Crystal, Symmetry, Theory, Result
AlSbO₃, "P2₁2₁2₁, No. 19", r2SCAN+rVV10, nearest-neighbour bond length d(Al–O) 1.70 Å; nearest-neighbour bond length d(Sb–O) 1.89 Å
YCu₂Si₂, "P4/nmm, No. 129", r2SCAN, nearest-neighbour bond length d(Cu–Si) 2.33 Å; nearest-neighbour bond length d(Y–Si) 3.04 Å